Crystal; Space group; System; Method; Bulk value of the shortest Fe bond length [Å]; net charge on the iron atom from Löwdin population analysis, in the bulk [e]; Hirshfeld-projected atomic moment of iron at a bulk site, away from the dislocation [μB]
Au; Fm-3m; Fe on Au's site at the 1/2⟨110⟩ 60° dislocation, Burgers vector 1/2⟨110⟩, line along ⟨110⟩, glide plane (111), one defect per 8.7 Å of line; DFT (PBEsol); 2.83; 0.42; 3.05